Crystal & Symmetry & Case & Theory & Density of electronic states g(E) within roughly 0.4 eV on either side of the Fermi level [states/eV per atom] \\
\hline
NiAs-type TiSe & P63/mmc & - & AM05 & 0.703 \\
Ga9TiSc2 & P4/mmm, no. 123 & - & BEEF-vdW & 0.411 \\
Nb6Si5 & C2/c, no. 15 & point defect v_Nb× (5-fold site), 44-atom cell & r2SCAN meta-GGA & 0.496 \\
2H-tantalum diselenide & - & point defect C_Se, 1 in 16 & rVV10 & 0.529 \\